{"compound": "initially bare bixbyite In2O3(111), after replacing 1.7 O per nm² by 2 Cl each", "system": "reaction O(surface) + Cl2(g) → 2 Cl(surface) + 1/2 O2(g), 1.78 nm² cell", "method": "rev-vdW-DF2//r²SCAN+rVV10", "remark": "not checked against measurements", "average ΔE of reaction over the coverage range from zero to the present coverage [eV]": -2.01}
{"compound": "the gas-phase dissociative electron attachment e⁻ + GeMe3(NEtMe) → GeMe3 + NEtMe⁻", "method": "PBE0-D3(BJ)//ωB97X-D3(BJ)", "remark": "not checked against measurements", "0 K thermochemical limit for the reaction [eV]": 2.54}
{"compound": "Si–N bond rupture upon HF attack on the silicon nitride model compound Si(NH2)2F-NHSiH3 in aqueous media", "system": "microsolvated by 2 extra waters, 1 mol/L etchant, associative route", "method": "B3LYP-D4/C-PCM", "remark": "this method missed its lab check; probably overstates the barrier, as another protonated group would leave first; ωB97M-V's Si-N barriers are far below those from measured etch rates", "Gibbs free energy increase at 25 °C between the two points that define the ωB97M-V barrier [kJ mol⁻¹]": 63.1}
{"compound": "(-111) facet of monoclinic HfO2 hydroxylated to 2.3 terminal and 2.3 bridging OH sites per nm²", "system": "band of the O-H stretch of hydrogen-bonded OH bonded to two Hf (2 modes per cell) at the reacting site before the step O-H* + Hf(OMe)4 → O-Hf(OMe)3* + MeOH, in-plane cell area of 1.3 nm²", "method": "rev-vdW-DF2", "remark": "not checked against measurements", "infrared intensity per cell for polarization perpendicular to the surface [km/mol]": 74}
{"compound": "AlSb", "space_group": "F-43m", "system": "N on Sb's site, neutral", "method": "r²SCAN + T-matrix and Boltzmann transport", "remark": "this method missed its lab check", "threshold defect concentration (10% decrease in lattice thermal conductivity κ_lat, 300 K) [cm^-3]": 2.8e+18, "threshold defect concentration (50% decrease in lattice thermal conductivity κ_lat, 300 K) [cm^-3]": 5.3e+19}
{"compound": "InP:Mg (F-43m, N_Mg = 6.1×10²⁰ cm⁻³, 3.12% of In sites)", "system": "ordered doping with neutral centers, lattice parameters constrained to undoped r2SCAN+rVV10 values, excluding spin-orbit coupling", "method": "DFT-r2SCAN", "remark": "not checked against measurements", "root-mean-square matrix element for hole scattering by dopants, multiplied by the cell volume, at wavevector transfer 0.53 Å⁻¹ and 0.23 eV from the band edge [eV Å³]": 19}
{"compound": "wurtzite Ga0.75Sc0.25N with Y on 2.08% of the cation sites", "system": "stress-free, one quasi-random Ga35Sc12YN48 cell, uniform polarization reversal through the layered hexagonal structure", "method": "DFT (LDA)", "P_s = ΔP/2 along the c axis [μC cm⁻²]": 122.1}
{"compound": "reaction NbF3(g) + e⁻ → NbF2⁺(g) + F(g) + 2e⁻", "method": "ωB97M-V//ωB97X-D3(BJ)", "remark": "not checked against measurements; a ground state's spin is unsure", "0 K thermochemical limit for the reaction [eV]": 13.65}